First-principles data

Ti4P3 (I-43d), neutral P self-interstitial (P_i), P-rich limit, 28-atom supercell; DFT-r2SCAN; E_form 4.11 eV
Sr3AuSn3 (P-1), neutral antisite Au on the Sn sublattice (Au_Sn) (next to 2 Sn), vs. pure elements, 28 atoms/cell; r2SCAN+D3(BJ)-ATM+SOC (remark: doubtful: it includes the strain energy of another functional's geometry); E_form 0.54 eV
Cd8S3Se3Te2 (Pm), neutral Se vacancy (V_Se) (site 1 of 2), vs. pure elements, 32 atoms/cell; DFT-r2SCAN; E_form 3.07 eV
Sr2Rh3Pt (R-3m), neutral antisite Rh on the Pt sublattice (Rh_Pt), vs. pure elements, 24 atoms/cell; OFR2 (remark: doubtful: it includes the strain energy of another functional's geometry); E_form 1.21 eV
Cs2SrMgBi2 (P-4m2), neutral antisite Cs on the Sr sublattice (Cs_Sr), vs. pure elements, 24 atoms/cell; DFT-HSE06 (remark: doubtful: it includes the strain energy of another functional's geometry); E_form 3.04 eV
Ag3Ga2Al6 (R-3m), neutral N interstitial, 44-atom cell, from the pure elements; MACE-MPA-0 (machine-learned potential); E_form -1.35 eV
Cu8O7 (I-4m2), neutral O vacancy (V_O) (site 5 of 5), Cu-rich limit, 30-atom supercell; PET-OMat-S (machine-learned potential); E_form 0.54 eV
Mo3VTe8 (Pmm2), neutral V interstitial, 24-atom cell, from the pure elements; DFT (LDA) (remark: doubtful: it includes the strain energy of another functional's geometry); E_form -0.20 eV